crystal; space group; system; theory; remark; result; experiment
monoclinic Bi4Sb4Se3Te3; Cm, no. 8; -; PBE; -; heat of formation -0.17 eV per atom; -
rock-salt calcium oxide; Fm-3m, no. 225; (110) facet, thickness t = 13.7 Å; PBE; -; "mean nearest-neighbour (NN) spacing 2.320 angstrom; geometric slab thickness excluding atomic radii 11.73 angstrom; shortest nearest-neighbor distance 2.265 angstrom"; -
cubic ScTi3N4 (scandium titanium nitride); Pm-3m, no. 221; -; SevenNet-0 (machine-learned potential); -; volume per atom 10.0 A^3/atom; -
tetragonal WSi2; I4/mmm; (101) surface, 9.0 Å film; AM05; -; density of states within about 0.2 eV of the Fermi energy 0.442 states/eV per atom; -
LiInTe2; P3m1; -; PBE; -; "a 4.572 angstrom; lattice constant c 7.472 angstrom; theoretical density 4.629 g/cc; mean nearest-neighbour (NN) spacing 2.754 angstrom; shortest nearest-neighbor distance 2.685 angstrom"; LiInTe2 (tetragonal, I-42d): density = 4.87 g/cm³
Y2O3; R-3c; -; r²SCAN; doubtful: it includes the strain energy of another functional's geometry; heat of formation -3.89 eV per atom; Y2O3 (Ia-3): formation enthalpy = -1906 kJ/mol (298 K)
trigonal Nb2S5Se3W2; P3m1, no. 156; -; r²SCAN; doubtful; density of states within about 0.4 eV of the Fermi energy 0.350 states/eV per atom; -
monoclinic Hf2S2Se4Zr; Cm, no. 8; -; PBE0@PBE; -; theoretical min. direct gap 2.096 eV; -
hexagonal MgZnSe2 (magnesium zinc selenide); P63mc, no. 186; (10-10) facet, thickness t = 3.6 Å; PBE; -; ionization potential 5.99 eV; -
orthorhombic CoCuGe2 (cobalt copper germanide); Pmn21, no. 31; (100) facet, thickness t = 7.0 Å; PBEsol; -; density of states within about 0.2 eV of the Fermi energy 0.667 states/eV per atom; -
trigonal Al2NP; P3m1, no. 156; (11-20) facet, thickness t = 3.5 Å; PBE+D3(BJ); -; ionization potential 5.71 eV; -
orthorhombic IrWO5 (iridium tungsten oxide); Amm2, no. 38; neutral interstitial Li atom, 28-atom cell, μi = μi(pure element); LAK; doubtful: it includes the strain energy of another functional's geometry; formation energy E_f -2.59 eV; -
L12 AuPd3; -; -; PBEsol; -; volume per atom 15.1 A^3/atom; -
α-SnO; P4/nmm; sheet, 4 layers; PBE+D3(BJ); -; cleavage energy 0.58 J/m^2; -
cubic CsRbZrCl6 (cesium rubidium zirconium chloride); F-43m, no. 216; -; r²SCAN; -; excess enthalpy over a mechanical mixture of Fm-3m Rb2ZrCl6 and Fm-3m Cs2ZrCl6 2.218 meV per atom; -
TlGaPAs; R3m; (11-20) surface, 4.1 Å film; HSE06; -; theoretical bandgap 1.88 eV; -
rhombohedral GeHfMg2O6; R3, no. 146; Al incorporated on the Hf sublattice, 1 in every 4 substituted; r²SCAN; -; "a 5.090 angstrom; lattice constant c 13.80 angstrom; average bond length at the dopant site (6 nearest neighbors) 1.938 angstrom; relative variation of the volume per atom -1.833 %"; -
BaMgGe; -; (100) film, about 12 Å thick, with Ag for the outermost Mg; PBEsol; -; "mean nearest-neighbour (NN) spacing 2.904 angstrom; thickness d from the bottommost to the topmost atom 9.620 angstrom; nearest-neighbor distance between a substituted site and the rest of the film 2.641 angstrom"; -
Fe2Co2PtNi; Amm2; -; PBE; doubtful: it includes the strain energy of another functional's geometry; heat of formation -0.07 eV per atom; -
low kalsilite (AlKO4Si); -; In incorporated on the Si sublattice, 1 in every 6 substituted; r²SCAN; -; "a 5.237 angstrom; lattice constant c 8.904 angstrom; average bond length at the dopant site (4 nearest neighbors) 2.011 angstrom; relative variation of the volume per atom 4.801 %"; -
rhombohedral GeHgSb2; R3m, no. 160; (11-20) facet, thickness t = 4.5 Å; LDA; -; ionization potential 5.00 eV; -
orthorhombic As2GaIn2Sb; Imm2, no. 44; (100) facet, thickness t = 8.6 Å; r²SCAN; -; EA 3.83 eV; -
cubic tellurium; Pm-3m, no. 221; -; optB88-vdW; -; "density of states within about 0.4 eV of the Fermi energy 0.623 states/eV per atom; Hill shear modulus 13.67 GPa; Hill-averaged Young's modulus 37.85 GPa; C11 109.0 GPa; C12 26.94 GPa; C44 5.11 GPa"; "Te (P3121): Young's modulus = 41.2 GPa (291 K); Te (trigonal, P3121): shear modulus = 16 GPa"
chalcopyrite copper indium sulfide; I-42d, no. 122; (110) facet, thickness t = 5.8 Å; PET-OMAD-S+D3(BJ) (machine-learned potential); -; E_surf 0.75 J/m^2; -